DFT results

Formula	Space group	Case	Theory	Result	experiment
Ba1 Co1 H8 Mg2	P-3m1	-	r2SCAN+rVV10, for the best-conducting or the mean polarisation	lowest plasmon energy (best-conducting or mean polarization) 1.65 eV	-
C3 Ca2 S1 Sr1	P2_1	-	a switching path (energies and Berry phases in r2SCAN)	ideal polarisation reversal field 27.8 MV/cm	-
N2 Si1 Sr1	Pna2_1	-	DFT-r2SCAN	ΔEf -1.32 eV atom⁻¹	-
P1 Pb1	Fm-3m	-	DFT-r2SCAN	cell volume per atom 24.0 Å³ per atom	-
Hg1 O3 Ti1	C2/m	-	r2SCAN+D4	lowest optical phonon frequency 61 cm-1; highest zone-centre vibrational frequency including the LO shift 799 cm-1; combined spectral width of the hyperbolic regions 501 cm-1; ω_min of the polar optical modes 118 cm-1	-
LaCo3O6	C2/m	temperature: 300	r2SCAN+U	maximum directional κL at room temperature from the r2SCAN+U phonon Boltzmann transport equation 45.83 W/mK; average κL at room temperature without isotope scattering (r2SCAN+U, phonon BTE) 31.63 W/mK; 4-phonon to total scattering rate ratio τ_4ph⁻¹/τ_tot⁻¹ for heat-carrying modes (phonon BTE, r2SCAN+U, 300 K) 3 %; Λ50 (r2SCAN+U phonon BTE, 300 K) 36.5 nm	-
Ag1 Ga3 Li2	I4_1/amd	-	DFT-r2SCAN	magnetic moment per atom 0.00 Bohr magnetons per atom	-
O6 P2 Sr1	P2_1/c	-	DFT-r2SCAN	high-frequency relative permittivity 2.48	-
Cl4 S1	P2/c	-	DFT-HSE06	calculated direct gap Eg^dir 3.55 eV	-
Zn2(TeO3)Cl2	Pccn	-	r2SCAN+D4	calculated band-gap energy 4.10 eV	-
Se9 Zn1	C2	-	r2SCAN+rVV10	calculated density 5.17 g/cm³; energy relative to competing phases 59 meV atom⁻¹; atomization energy per atom 2.71 eV atom⁻¹	-
Bi1 Na2 O6 Sb1	R3	-	DFT-r2SCAN	calculated density 5.76 g/cm³; energy relative to competing phases 3 meV atom⁻¹; atomization energy per atom 3.93 eV atom⁻¹	-
Li5 Tl2	R-3m	-	r2SCAN with the coupling to phonons	electronic specific heat coefficient γ calculated with r2SCAN 8.60 mJ/(mol K²)	-
As1 O4 Ru1	Cmmm	-	DFT-r2SCAN	ΔEf -1.11 eV atom⁻¹	-
Cu3 Ga8 Pt1	P4/mmm	-	DFT (LDA)	cell volume per atom 14.9 Å³ per atom	-
InBr	Cmcm	-	DFT-r2SCAN	high-frequency relative permittivity 7.46	electronic permittivity = 6.5
As1 K1 P2 S6	P2_1	-	r2SCAN+rVV10	ΔEf -0.51 eV atom⁻¹	-
Au1 K2 Li7	Amm2	-	r2SCAN, from the optical spectrum	Drude plasma energy ħω_p 3.59 eV	-
Ir1 P1 Pt1	F-43m	-	DFT-r2SCAN	width of the hyperbolic energy window 0.00 eV; C* (CIE L*C*h) 4; CIE 1976 lightness (L*) 79; a* value -3; b* 2; minimum plasma energy over polarizations 4.85 eV	-
HfSe2I2	C2/m	-	r2SCAN+rVV10	magnetic moment per atom 0.00 Bohr magnetons per atom	-
KSrAs	P63/mmc	element: Sr	r2SCAN, harmonic	square root of the one-axis MSD of strontium atoms at 298 K calculated with the r²SCAN functional 0.131 Å	-
monoclinic Cu2GeS3	-	NSP calculation	DFT-HSE06	cell volume per atom 18.7 Å³ per atom	-
As1 In1 Ni3	Pbcm	-	DFT-r2SCAN	cell volume per atom 13.7 Å³ per atom	-
Cs3 Na2 O5 Ta1	C2/c	-	DFT-r2SCAN	magnetic moment per atom 0.00 Bohr magnetons per atom	-